Lu2InSn3O6 in C2/m | DFT (PBEsol) | mean distance from the In site to its 6 nearest neighbours 2.201 Å
Mg2Si2PSbAs2 in C2, -3% biaxial strain in the (001) plane | HSE06 hybrid DFT | calculated smallest direct gap 1.409 eV
ZnPd2Cu in Fm-3m, +0.8% biaxial strain in the (110) plane | DFT (PBEsol) | volume 13.4 Å³/atom
GaAl3N4 in Amm2, -1% biaxial strain in the (001) plane | DFT (PBEsol) (remark: without LO-TO splitting) | highest zone-center phonon frequency 725 cm-1
Sc2In2C in R-3m | optPBE-vdW | volume 20.6 Å³/atom
Sc2HfAlC in P4/mmm | MACE-MPA-0 (machine-learned potential) (remark: without LO-TO splitting) | highest zone-center phonon frequency 429 cm-1
Ga4BP4Sb in R3m | HSE06 hybrid DFT | density of states within about 0.2 eV of the Fermi level 0.038 states/eV per atom
CSi3 in R3m | GFN1-xTB (tight binding) | volume 16.3 Å³/atom
AlGaSb2 in P3m1, 3 + 3 superlattice | DFT (PBEsol) | mean lattice thermal conductivity at 300 K 26.17 W/(m K) | lattice thermal conductivity across the c axis at 300 K 28.80 W/(m K) | lattice thermal conductivity along the c axis at 300 K 20.90 W/(m K) | mean lattice thermal conductivity at 300 K with a single isotope of each element 26.61 W/(m K)
CaBi2S3O in Cm | r2SCAN meta-GGA | density 5.402 g/cm³ | mean distance to the nearest neighbour 2.494 Å | lattice constant a 13.53 Å | lattice constant b 3.956 Å | lattice constant c 6.930 Å | β of the conventional cell 109.0 °
CsPSSe2 in Immm | B3PW91 | calculated smallest direct gap 2.865 eV
SrAl2S2Se2 in Cccm | PBEsol+D3(BJ) | formation energy -1.46 eV/atom
YAgO2 in P6_3/mmc | DFT (PBEsol) | lowest optical phonon at the zone centre (negative if imaginary) 30.24 cm⁻¹ | mean electronic relative permittivity 5.112 | long-wavelength refractive index (mean over directions) 2.261 | birefringence (extraordinary less ordinary index) -0.085
NaCeSe2 in R-3m | r2SCAN meta-GGA | lowest optical phonon at the zone centre (negative if imaginary) 108.5 cm⁻¹
Ga2Se5 in I4/m | SCAN+rVV10 | mean electron effective mass 0.23 m_e
Mo2RuNi in Pmmm | r2SCAN meta-GGA | electron-phonon coupling constant λ 0.681 | electrons' mean free path at 300 K 5.159 nm
GaInAsSb in Pmm2 | r2SCAN meta-GGA | shear modulus (Hill average) 30.56 GPa | Young's modulus (Hill average) 77.21 GPa | Poisson's ratio (Hill average) 0.263 | Vickers hardness (empirical estimate) 4.615 GPa | longitudinal speed of sound in a polycrystal 4.153 km/s | transverse speed of sound in a polycrystal 2.355 km/s
TaNb3Se2 in P4mm, +1.5% biaxial strain in the (001) plane | vdW-DF-cx | calculated band gap 0.00 eV
GeSn3S7Se in P3m1 | TPSS (remark: doubtful: it includes the strain energy of another functional's geometry) | formation energy -0.34 eV/atom
Au2Pd2SnSb in R3m | HSE06 hybrid DFT | density of states within about 0.2 eV of the Fermi level 0.292 states/eV per atom
BaRh3B2 in P6/mmm | r2SCAN meta-GGA | formation energy -0.48 eV/atom
Zr2Se in P6_3/mmc | HSE06 hybrid DFT | formation energy -1.05 eV/atom
zinc-blende CdSe in F-43m | DD-r2SCANH | calculated smallest direct gap 1.536 eV; vs experiment: band gap 1.7 eV (sphalerite, 300 K, direct)
SiO2 in C2221, +4.5% uniaxial strain along [001], other dimensions held | r2SCAN meta-GGA (remark: doubtful: the cell's symmetry or starting geometry may have kept it from a lower structure) | mean distance to the nearest neighbour 1.610 Å | shortest distance from O to its first shell of neighbours 1.608 Å | longest distance from O to its first shell of neighbours 1.614 Å